Simulation summary

Q: What does BEEF-vdW give for τ-manganese aluminum (space group P4/mmm, tetragonal) (remark: without LO-TO splitting)?
A: The ω$_{max}$(Γ) is 330 1/cm.

Q: What does DSH give for Cs2SbOCl5 (space group I4mm)?
A: The calculated lowest direct band-gap energy E$_{dir}$ is 5.099 eV.

Task: estimate the SOGGA result for AlKS$_2$ (space group R$\bar{3}$m, rhombohedral).
Answer: static dielectric constant 11

Task: estimate the SevenNet-l3i5 (machine-learned potential) result for TaCeSbO (space group P4/nmm, tetragonal).
Answer: volume per atom 20 Å³/atom

Q: What does SCAN give for Cd$_2$Be$_3$STe$_4$ (space group Cm, monoclinic) (remark: doubtful: it includes the strain energy of another functional's geometry)?
A: The ΔE$_f$ is -0.5 eV/atom.

Q: What does r²SCAN give for ordered GaP$_{0.8}$Sb$_{0.2}$ (space group I$\bar{4}$, tetragonal)?
A: The minimum optical phonon frequency ω$_{min}$ at the Γ point (imaginary modes negative) is 97.57 1/cm, the average lattice thermal conductivity at 300 K is 38.43 W/m-K, the lattice thermal conductivity perpendicular to the c axis at 300 K is 38.46 W/m-K, the lattice thermal conductivity parallel to c (300 K) is 38.35 W/m-K and the κ$_l$,avg (300 K, no isotope scattering) is 40.56 W/m-K.

Task: estimate the HSE06 result for orthorhombic Cs3TaO2S2 (space group Imm2) (P = 1 GPa).
Answer: calculated E$_g$ 4.3 eV

Q: What does r²SCAN give for PbK$_2$STe (space group P2$_1$/m, monoclinic)?
A: The avg. distance from Te to its 2 NNs is 3.087 angstrom.

Q: What does r²SCAN give for ordered Mg$_{0.2}$Cd$_{0.8}$O (space group I$\bar{4}$, tetragonal) (uniaxially strained by -1.5% along [001])?
A: The minimum optical phonon frequency ω$_{min}$ at the Γ point (imaginary modes negative) is 80.30 1/cm.

Q: What does SevenNet-l3i5 (machine-learned potential) give for Pd$_5$Ge$_7$ (space group I4mm, tetragonal)?
A: The volume per atom is 18 Å³/atom.

Q: What does rVV10 give for GaB$_2$ (space group P6/mmm, hexagonal)?
A: The D(E) averaged from about 0.2 eV below to about 0.2 eV above E$_F$ is 0.191 states/eV per atom and the average electron speed at the Fermi level is 14.77 10⁵ m/s.

Task: estimate the GGA-PBEsol result for Cs2NaAlCl6 (space group Fm-3m).
Answer: calculated lowest direct band-gap energy E$_{dir}$ 4.080 eV

Task: estimate the GGA-PBEsol result for L12 Pt$_3$Zn.
Answer: minimum optical phonon frequency ω$_{min}$ at the Γ point (imaginary modes negative) 111.5 1/cm

Q: What does r²SCAN give for Zn2ScPd3 (space group P4/mmm) (on the lattice of Mg2ScPd3)?
A: The c-axis resistivity–mean free path product is 9.962 10⁻¹⁶ Ω m².

Q: What does GGA-PBEsol give for BaPtInSn2 (space group Imm2) (+1.6% biaxial strain in the (001) plane, other dimensions held) (remark: without LO-TO splitting)?
A: The ω$_{max}$(Γ) is 170 1/cm.

Task: estimate the HSE06+D3(BJ) result for GeSbSe$_3$ (space group R$\bar{3}$, rhombohedral).
Answer: ΔE$_f$ -0.3 eV/atom

Q: What does WC give for RuCoW (space group Imm2, orthorhombic)?
A: The net magnetic moment μ is 0.4 μB per atom.

Q: What does PBEsol+DMFT give for Au$_4$Ti (space group I4/m, tetragonal) (uniaxially strained by -1.5% along [100])?
A: The long-time d-shell moment in the paramagnet (maximum over sites) is 0.363 μB, the largest instantaneous d-electron local moment is 1.688 μB and the QP mass enhancement is 1.298.

Task: estimate the r²SCAN result for B$_5$P$_3$Sb$_2$ (space group R3m, rhombohedral) ((0001) in-plane biaxial strain of +3%, no out-of-plane cell relaxation).
Answer: ⟨d$_{NN}$⟩ 2.049 angstrom, shortest Sb–neighbor distance in the first coordination shell 2.196 angstrom and longest center-to-vertex distance in the Sb coordination polyhedron 2.305 angstrom

Q: What does r²SCAN give for HgZnPt$_2$Hf$_2$ (space group C2/m, monoclinic) ((001) plane strained biaxially by -0.8%) (remark: without LO-TO splitting)?
A: The ω$_{max}$(Γ) is 199 1/cm.

Task: estimate the SCAN+rVV10 result for Cu$_3$Ni (space group Pm$\bar{3}$m, cubic) (using the PtCu$_3$ cell parameters).
Answer: net magnetic moment μ 0.0 μB per atom

Task: estimate the PET-OMAD-S (machine-learned potential) result for YCuAu2 (space group P4/mmm).
Answer: volume per atom 18 Å³/atom

Task: estimate the GGA-PBEsol result for AlPtGe (space group F$\bar{4}$3m, cubic) (remark: doubtful).
Answer: D(E) averaged from about 0.4 eV below to about 0.4 eV above E$_F$ 0.316 states/eV per atom

Task: estimate the GGA-PBEsol result for Zn$_2$Zr$_3$La$_2$ (space group R3m, rhombohedral).
Answer: D(E) averaged from about 0.2 eV below to about 0.2 eV above E$_F$ 0.793 states/eV per atom, G$_{Hill}$ 30.18 GPa, Young's modulus (Voigt–Reuss–Hill average) 78.62 GPa, stiffness matrix element C11 128.1 GPa, stiffness matrix element C12 57.77 GPa and stiffness matrix element C13 33.21 GPa

Task: estimate the LDA result for GaIn$_2$AsSb$_2$ (space group P$\bar{4}$m2, tetragonal) (under an applied pressure of 8 GPa).
Answer: volume per atom 26 Å³/atom

Q: What does r²SCAN give for ZnNiRuSc (space group Pmmm, orthorhombic)?
A: The volume per atom is 14 Å³/atom.

Q: What does GGA-PBEsol give for Cd$_3$S$_2$Te (space group P3m1, trigonal) (remark: without LO-TO splitting)?
A: The ω$_{max}$(Γ) is 286 1/cm.

Q: What does HSE06 give for HfZnCu$_2$S$_4$ (space group I$\bar{4}$2m, tetragonal)?
A: The minimum optical phonon frequency ω$_{min}$ at the Γ point (imaginary modes negative) is 67.42 1/cm.

Task: estimate the MACE-MPA-0 (machine-learned potential) result for TlAgS (space group P-6m2) (remark: without LO-TO splitting).
Answer: ω$_{max}$(Γ) 177 1/cm

Task: estimate the r²SCAN result for La2Ni2GeSi (space group P-6m2) (remark: without LO-TO splitting).
Answer: ω$_{max}$(Γ) 300 1/cm

Task: estimate the PET-MAD-S 1.6 (machine-learned potential) result for Cs$_2$SeF$_2$BrCl$_3$ (space group Fmm2, orthorhombic) (remark: doubtful: the cell and its end members may not have kept one structure).
Answer: excess enthalpy over a mechanical mixture of I4/mmm Cs$_2$SeF$_2$Cl$_4$ and I4/mmm Cs$_2$SeF$_2$Br$_4$ 1.234 meV atom⁻¹

Task: estimate the r²SCAN result for In$_3$PAsSb (space group C222, orthorhombic).
Answer: volume per atom 30 Å³/atom